Computed values

Crystal & Case & Functional & Remark & Ground-state IAO charge of O [e] \\
\hline
SiO2/Si(110) & added O atom (bonded to 2 Si at 1.62 Å with an angle of 136°; 0.3 Å into the Si from the interface) at interstitial O (charge 0; 0.3 Å into the Si from the interface) in a stack & HSE06 & one small model of the interface & -0.89 \\
a-Al2O3 on a-InGa3Zn2O8 & O atom (bonded to 2 Al at 1.77 to 1.78 Å and 1 Ga at 1.83 Å; 2.4 Å from the defect's centre; 0.2 Å into the amorphous Al2O3 from the interface) at an O vacancy (charge 0; 1.9 Å into the amorphous Al2O3 from the interface) in a stack & HSE06 & one small model of the interface & -0.87 \\
Si4O5N2/Si(001) & O atom (bonded to 2 Si at 1.65 to 1.67 Å with an angle of 143°; 2.4 Å from the defect's centre; 0.4 Å into the Si from the interface) at interstitial H (charge 0; spin moment 1 μB; at the interface) in a stack & HSE06 & one small model of the interface; atoms move off their sites & -0.90 \\
HfO2 (monoclinic, (001) orientation) on SiO2 (amorphous) & O atom (bonded to 3 Hf at 2.02 to 2.09 Å; 2.5 Å from the defect's centre; 3.3 Å into the monoclinic HfO2 from the interface) at an O vacancy (charge -2; 2.5 Å into the monoclinic HfO2 from the interface) in a stack & HSE06 & one small model of the interface & -0.70 \\
SiO2 on (11-20)-oriented SiC (4H polytype) & O atom (bonded to 1 C at 1.47 Å and 1 Si at 1.65 Å with an angle of 111°; 2.1 Å from the defect's centre; 0.5 Å into the amorphous SiO2 from the interface) at an O vacancy (charge +2; 0.6 Å into the amorphous SiO2 from the interface) in a stack & HSE06 & one small model of the interface & -0.61 \\